Mg2RhSi in P63/mmc, (10-10) surface, 10.8 Å film by LDA (remark: doubtful) → density of states within about 0.2 eV of the Fermi level 0.408 states/eV per atom
URuAl intermetallic in P-62m, No. 189, neutral interstitial Al (Al_i), 27-site supercell by LDA → density of states within about 0.4 eV of the Fermi level 1.659 states/eV per atom, spin polarisation near the Fermi level 20.86 %, net spin moment of the cell 7.047 μB, largest spin moment on one atom 1.278 μB
La3Ag3In intermetallic in P-1, No. 2, (001)-oriented surface, 14.6 Å thin film by vdW-DF → density of states within about 0.2 eV of the Fermi level 1.055 states/eV per atom
Au2Zn2In intermetallic in I4/mmm, No. 139, neutral antisite Au on the Zn sublattice (Au_Zn), 25-site supercell by r2SCAN → mean outward shift of the defect site's first shell of neighbours 0.082 Å, largest shift of a host atom 0.215 Å
NaCuCdS2 in P3m1, Ag substituting for Cd, 1 in 9 by HSE06 (remark: doubtful) → substitution energy 1.47 eV
Ca2MgSbBi in Cmc2_1, No. 36, neutral vacant Mg site (Va_Mg), 30-site supercell by r2SCAN → mean outward shift of the defect site's first shell of neighbours -0.022 Å, largest shift of a host atom 0.304 Å
LaGa3 intermetallic in C2/m, No. 12 by PBEsol → density of states within about 0.4 eV of the Fermi level 0.286 states/eV per atom
Fe8Zn intermetallic in I4/mmm, No. 139 by PBEsol+DMFT → largest lasting moment of a d shell in the paramagnet 2.016 μB, largest instantaneous moment of a d shell 2.465 μB
3C-Ag, Nb at a substitutional site (Nb_Ag), substitution level 1/27 by BLYP (remark: doubtful: it includes the strain energy of another functional's geometry) → substitution energy 1.95 eV
RuNi4 in I4/m by HSE06 (remark: doubtful: it includes the strain energy of another functional's geometry) → energy of formation 0.26 eV/atom
Nb3V3Pt2 in R32, (10-10) surface, 10.1 Å film by N12 (remark: doubtful: it includes the strain energy of another functional's geometry) → surface energy 2.77 J/m2
ordered Ga0.4Al0.6As0.6Sb0.4 in Imm2, No. 44, (100)-oriented surface, 8.3 Å thin film by r2SCAN → surface energy 0.68 J/m2
enargite-type Cu3PS4 by r2SCAN → calculated widest gap near the Fermi level 1.442 eV, calculated gap between filled and empty levels 1.442 eV
Sn6SSe5 in C2/m, No. 12, (010)-oriented surface, 18.9 Å thin film by HSE06 → calculated band gap 0.00 eV
Fe3Sn intermetallic in P6_3/mmc, No. 194, Mn at the Sn position (Mn_Sn), substitution level 1/6 by r2SCAN → density of states within about 0.4 eV of the Fermi level 0.542 states/eV per atom, spin polarisation near the Fermi level -35.61 %, net spin moment of the cell 49.98 μB, largest spin moment on one atom 3.801 μB
PdNiCu in I4mm, (110) surface, 3.7 Å film by PBEsol → net moment 0.31 μB/atom